Simulation summary

We ran r2SCAN meta-GGA on Ge3O4 [Pbam] and found that its mean force-constant self-term for Ge is 251 N/m and its mean force-constant self-term for O is 206 N/m.
We ran r2SCAN+U on Co2Cs3F9 [C2/c] and found that its mean force-constant self-term for Cs is 36 N/m, its mean force-constant self-term for Co is 341 N/m and its mean force-constant self-term for F is 100 N/m.
We ran r2SCAN meta-GGA on AlF6Ga [R-3] and found that its mean force-constant self-term for Ga is 375 N/m, its mean force-constant self-term for Al is 380 N/m and its mean force-constant self-term for F is 170 N/m.
We ran r2SCAN+U on CoMnO6Se [C2/c] and found that its mean force-constant self-term for Co is 570 N/m, its mean force-constant self-term for Mn is 222 N/m, its mean force-constant self-term for Se is 588 N/m and its mean force-constant self-term for O is 264 N/m.